## H|Ge1Si1|H at −1% strain with 20×10¹² holes per cm²
LDA (rigid bands) results
band gap change due to the Stark effect: 51 meV
capacitance equivalent thickness: 1.67 nm

## NC|Si2|CN at +2% strain with 20×10¹² holes per cm²
LDA (rigid bands) results
band gap change due to the Stark effect: -2 meV
applied gate voltage: -5.89 V
capacitance equivalent thickness: 1.69 nm

## F|Ge2|CH3 at −2.5% strain with 22×10¹² holes per cm²
r2SCAN meta-GGA results
band gap change due to the Stark effect: 10 meV
applied gate voltage: -4.42 V
capacitance equivalent thickness: 1.78 nm